DFT results

Compound; Case; Theory; Remark; log10 k_ads→TS (k in s⁻¹) at 800 °C; log10 k_ads→TS (k in s⁻¹) at 1000 °C
clean Si(001)-2×1, strained by +3.0% in its plane; "reaction Si2H6(g) → SiH3* + SiH3* (dissociative adsorption; the two halves go to facing atoms of two dimer rows) at whichever two nearby dimer atoms give the lowest path (bare Si and bare Si), 2.51 nm² cell"; transition-state theory on rev-vdW-DF2//r2SCAN+rVV10; "r2SCAN+rVV10 missed its lab check on barriers; a bare dimer is flat rather than buckled in some state; a barrierless path may exist; a spin crossing wasn't calculated; on this stretched face a flat dimer may be lower"; 10.1; 10.5